1. 4H-SiC [P63mc], Al on Si's site next to Be on Si's site, 4H polytype, charge 0, spin 1/2, on the hexagonal site of Si and the quasi-cubic site of Si, about Cs symmetry, nucleus: Si with 4 C at 1.87 to 1.90 Å, 1.87 Å from the atom with the most spin, mean of 2 alike, the higher in isotropic coupling's size of 2 such: DD-PBE0 on HSE06 geometries (remark: the ground state is unsure; may be spin-contaminated; the isotropic part lacks core polarization) isotropic ²⁹Si hyperfine coupling a 15.2 MHz, axial ²⁹Si hyperfine coupling b (A∥ = a + 2b) 0.39 MHz
2. diamond cubic Si [Fd-3m], Pt on Si's site next to Sn on Si's site, charge +1, spin 1/2, about Cs symmetry, nucleus: Si with 4 Si at 2.35 Å, 3.76 Å from the atom with the most spin, mean of 2 alike: DD-PBE0 on HSE06 geometries (remark: the isotropic part lacks core polarization) isotropic ²⁹Si hyperfine coupling a -15.3 MHz, axial ²⁹Si hyperfine coupling b (A∥ = a + 2b) -3.96 MHz
3. β-Si₃N₄, Se(N), charge +2, spin 1/2, on the N site with 3 Si at a mean 1.73 Å, about C3h symmetry, nucleus: Si with 4 N at 1.72 to 1.74 Å, 4.4 Å from the atom with the most spin, mean of 6 alike: HSE06 (remark: the isotropic part lacks core polarization) isotropic ²⁹Si hyperfine coupling a 0.49 MHz, axial ²⁹Si hyperfine coupling b (A∥ = a + 2b) -0.13 MHz
4. α-quartz SiO2 [P3221], B on Si's site next to Zr on Si's site, charge 0, spin 1/2, about C1 symmetry, nucleus: Si with 4 O at 1.60 to 1.62 Å, 3.32 Å from the atom with the most spin: PBEsol on HSE06 geometries (remark: the isotropic part lacks core polarization) isotropic ²⁹Si hyperfine coupling a 0.99 MHz, axial ²⁹Si hyperfine coupling b (A∥ = a + 2b) -0.31 MHz